Simulation summary

At the r2SCAN+rVV10 level, CH₂ adsorbate on non-crystalline SiO₂ with an areal density of 4.1 OH groups per nm² (coverage 0.69 per nm², intact) (remark: one small patch, and a learned potential made the glass; the surface is metastable, as it has a lower form; at best metastable, as a reacted form is lower in r2SCAN+rVV10) shows a slab deformation energy of 0.00 eV, a distortion energy of the adsorbate, E_dist,ads of 0.00 eV, an adsorbate-slab interaction energy, excluding deformation energies of -0.16 eV, a nonlocal vdW term of the adsorption energy of -0.08 eV, an adsorption-induced change in zero-point energy of 0.04 eV and a maximum harmonic frequency of the adsorbate of 3348 1/cm.
According to r2SCAN ΔSCF on r2SCAN+rVV10 geometries, a C atom (in C5H5Ru; bonded to H, 2 C and Ru; one of 5 alike) of the adsorbed product of the step O-H* + RuCp2 → O-Ru(C5H5)* + CpH on hydroxylated α-Al2O3(0001), with 15.3 bridging OH per nm² (coverage 0.73 per nm²) (remark: not checked against measurements; the product may have lower forms) has a core-level C 1s binding-energy shift (relative to C bonded to H, 2 C and Ru in gaseous RuCp2) of -1.44 eV, an initial-state part of the C 1s shift (relative to C bonded to H, 2 C and Ru in gaseous RuCp2) of -0.74 eV and a final-state (screening) part of the C 1s shift (relative to C bonded to H, 2 C and Ru in gaseous RuCp2) of -0.70 eV.
At the rev-vdW-DF2 level, SF₆ adsorbate on the clean (0001) surface of ruthenium (coverage 0.99 per nm², reacted: split into SF3 (on Ru) and 3 × F (on Ru), 3 S-F bonds opened) (remark: the same calculation in r2SCAN+rVV10 missed its lab check; other products may be lower) shows a reactive adsorption energy relative to the gas-phase molecule (negative = exothermic) of -4.01 eV.
According to PBEsol on rescaled r2SCAN geometries, a freestanding 1.86-nm-thick (100)-oriented thin film of NiAl (nickel monoaluminide) (Pm-3m) (13 atomic layers, both faces Al-terminated, 300 K, current along [011]) (remark: not checked against measurements) has a ballistic conductance per unit width for a Fermi level shift of -0.2 eV of 24.4 G₀/nm, a ballistic conductance per unit width for a Fermi level shift of -0.1 eV of 23.6 G₀/nm, a ballistic conductance per unit width for a Fermi level shift of +0.1 eV of 24.8 G₀/nm and a ballistic conductance per unit width for a Fermi level shift of +0.2 eV of 24.8 G₀/nm.